Simulation summary

1. MnSeF in P3m1, trigonal, sheet, 3-layer slab: HSE calculated energy gap 0.0 eV